With r2SCAN, we obtain for the neutral point defect H_i in BO5PPb in P3121 (24 atoms per supercell, pure elements as reference) a formation energy of 2.94 eV. Calculations on the neutral point defect Cu_Mg (13-fold site) in CuIrMg4 in P4/mmm (24 atoms per supercell, pure elements as reference) with r²SCAN+SOC yield a formation energy of 0.89 eV. With TM, we obtain for the neutral point defect Al_Pt (next to 1 Al, 2 Ge, 4 Pt and 4 Sc) in AlGePt4Sc2 in Amm2 (24 atoms per supercell, pure elements as reference) (remark: doubtful: it includes the strain energy of another functional's geometry) a formation energy of 1.06 eV. Calculations on the neutral point defect Sn_Te in HfS2SnTe2 in P-3m1 (24 atoms per supercell, pure elements as reference) with optB88-vdW (remark: doubtful: it includes the strain energy of another functional's geometry) yield a formation energy of 2.02 eV. Calculations on the neutral point defect Na_i in F6Na2Th in P-31m (27 atoms per supercell, pure elements as reference) with mBEEF (remark: doubtful: it includes the strain energy of another functional's geometry) yield a formation energy of 1.22 eV. With HSE06, we obtain for the neutral point defect V_Se (site 2 of 7) in Cd5SSe7Zn3 in R3m (48 atoms per supercell, pure elements as reference) (remark: doubtful: it includes the strain energy of another functional's geometry) a formation energy of 2.77 eV. With LDA, we obtain for the neutral point defect V_As (site 1 of 4) in As4Ga6InP3 in P1 (28 atoms per supercell, pure elements as reference) (remark: doubtful: it includes the strain energy of another functional's geometry) a formation energy of 3.46 eV. With PET-OMat-S (machine-learned potential), we obtain for a neutral Si-on-As antisite in SrRh6SiAs3 in P-6m2 (33-atom cell, from the pure elements) a formation energy of -0.48 eV. Calculations on the neutral point defect V_Pt in IrPt2Zr in P4/mmm (32 atoms per supercell, pure elements as reference) with r2SCAN yield a formation energy of 2.51 eV. With rVV10, we obtain for the neutral point defect H_i in Cd6O8Sn in Fm-3m (30 atoms per supercell, pure elements as reference) (remark: doubtful: it includes the strain energy of another functional's geometry) a formation energy of 0.06 eV. Calculations on the neutral point defect V_P (site 3 of 3) in In4P3Sb in R3m (32 atoms per supercell, pure elements as reference) with PBEsol yield a formation energy of 1.49 eV. Calculations on a neutral Ni vacancy (next to 2 Fe, 2 Mn and 8 Ni) in MnFeNi6 in P4/mmm (32-atom cell, from the pure elements) with r2SCAN (remark: doubtful: it includes the strain energy of another functional's geometry) yield a formation energy of 1.86 eV. Calculations on the neutral point defect V_Te in Pb3S2Te in P-1 (24 atoms per supercell, pure elements as reference) with PBEsol yield a formation energy of 1.80 eV. With HSE06, we obtain for a neutral As-on-Ga antisite (site 2 of 7) in Ga7P2As4Sb in Cm (42-atom cell, from the pure elements) (remark: doubtful: it includes the strain energy of another functional's geometry) a formation energy of 2.50 eV. Calculations on the neutral point defect V_Ta in BaKO6Ta2 in Fm-3m (30 atoms per supercell, pure elements as reference) with SG4 (remark: doubtful: it includes the strain energy of another functional's geometry) yield a formation energy of 9.25 eV. Calculations on the neutral point defect B_i in CuPdSn4 in Fmmm (24 atoms per supercell, pure elements as reference) with BLYP (remark: doubtful: it includes the strain energy of another functional's geometry) yield a formation energy of 2.86 eV. Calculations on a neutral H interstitial in RhPd3Te6 in R3 (30-atom cell, from the pure elements) with r2SCAN (remark: doubtful: it includes the strain energy of another functional's geometry) yield a formation energy of 0.63 eV. With r2SCAN, we obtain for the neutral point defect V_Te (next to 1 Mo and 2 Zr) in a sheet of Mo2Se4Te2Zr (27 atoms per supercell, pure elements as reference) (remark: doubtful: it includes the strain energy of another functional's geometry) a formation energy of 1.52 eV. Calculations on a neutral Se vacancy (site 2 of 2) in Mo2VSe2Te4 in P3m1 (36-atom cell, from the pure elements) with PET-OMat-S (machine-learned potential) (remark: doubtful: it includes the strain energy of another functional's geometry) yield a formation energy of 1.61 eV. Calculations on a neutral He interstitial in Zr4PN2 in Cmcm (28-atom cell, from the pure elements) with HSE06 (remark: doubtful: it includes the strain energy of another functional's geometry) yield a formation energy of 2.90 eV. Calculations on the neutral point defect Ge_Pd in Ge2La2Pd in C2/m (30 atoms per supercell, pure elements as reference) with HSE06 (remark: doubtful: it includes the strain energy of another functional's geometry) yield a formation energy of 1.19 eV. With PBEsol, we obtain for the neutral point defect V_Sr in BiPd2Sr in R-3m (32 atoms per supercell, pure elements as reference) a formation energy of 3.33 eV. With r2SCAN, we obtain for the neutral point defect O_i in Ba2O6ScTa in Amm2 (30 atoms per supercell, pure elements as reference) a formation energy of 0.96 eV. Calculations on the neutral point defect Si_Ag (site 4 of 4) in Ag4Al8CaSi in P4mm (28 atoms per supercell, pure elements as reference) with SevenNet-0 (machine-learned potential) yield a formation energy of 0.22 eV. Calculations on a neutral Y-on-Zn antisite (site 4 of 4) in YSc3Zn8 in P3m1 (36-atom cell, from the pure elements) with r²SCAN+SOC (remark: doubtful: it includes the strain energy of another functional's geometry) yield a formation energy of 1.66 eV. With MACE-MPA-0 (machine-learned potential), we obtain for the neutral point defect V_O (2-fold site) in a sheet of CuO4S (24 atoms per supercell, pure elements as reference) a formation energy of 2.36 eV. With BEEF-vdW, we obtain for the neutral point defect V_N (next to 4 Sc and 2 Zr) in N4Sc3Zr in Cmmm (32 atoms per supercell, pure elements as reference) (remark: doubtful: it includes the strain energy of another functional's geometry) a formation energy of 3.91 eV. With OFR2, we obtain for a neutral N vacancy (site 3 of 5) in TaWMo3N5 in P3m1 (40-atom cell, from the pure elements) (remark: doubtful: it includes the strain energy of another functional's geometry) a formation energy of 2.46 eV. With mBEEF, we obtain for the neutral point defect Zn_Pt (site 1 of 3) in AlPt4Sr2Zn3 in P-4m2 (40 atoms per supercell, pure elements as reference) (remark: doubtful: it includes the strain energy of another functional's geometry) a formation energy of 1.25 eV. Calculations on the neutral point defect V_Ru in Ge2Ru2Sc in I4/mmm (25 atoms per supercell, pure elements as reference) with PBEsol yield a formation energy of 0.95 eV. Calculations on the neutral point defect V_Zr in Hf3N5TiZr in R3m (40 atoms per supercell, pure elements as reference) with r2SCAN yield a formation energy of 2.00 eV. With HSE06, we obtain for the neutral point defect V_Zn (next to 3 Pd, 4 Pt and 1 Zn) in Pd2Pt3Zn4 in P-3m1 (36 atoms per supercell, pure elements as reference) (remark: doubtful: it includes the strain energy of another functional's geometry) a formation energy of 2.10 eV.